Calculated properties

With r²SCAN, we obtain for an O vacancy holding one H in amorphous In-W-Zn oxide (In:W:Zn = 3:1:2) (charge 0, with H bonded to W at 1.91 Å, In at 1.97 Å, and 2.50 Å from the nearest O) (remark: a learned potential made the glass) a Bader charge of H of -0.52 e.